- FeRh, (110)-oriented slab, thickness ≈ 8 Å: r2SCAN density of states within about 0.2 eV of the Fermi energy 0.539 states/eV per atom, spin polarization P close to the Fermi level -64.74 %, largest local magnetic moment (spin contribution) 3.393 μB
- CoGa, (110)-oriented slab, thickness of about 12 Å, with substitution of the outermost Ga by Hf: PBEsol density of states within about 0.2 eV of the Fermi energy 0.649 states/eV per atom